DFT results

TiTa2NbO8 (space group Immm) (+2% uniaxial strain along [100]) was studied in r2SCAN meta-GGA, where its lattice parameter a equals 6.033 angstrom, its lattice constant b equals 6.756 angstrom, its c-axis length equals 6.817 angstrom, its mass per unit volume equals 7.538 g/cm³, its average distance from each atom to its closest neighbor equals 2.014 angstrom and its distance from niobium to the closest atom in its first coordination shell equals 2.036 angstrom.
Within DFT (PBEsol), HgGaSn2O6 (space group R3, no. 146) (+2% (0001) biaxial strain) is found to have a lattice parameter a of 5.628 angstrom, a c-axis length of 13.82 angstrom, a mass per unit volume of 7.932 g/cm³, an average distance from each atom to its closest neighbor of 2.095 angstrom, a distance from oxygen to the closest atom in its first coordination shell of 2.008 angstrom and a distance from oxygen to the furthest atom in its first coordination sphere of 2.275 angstrom.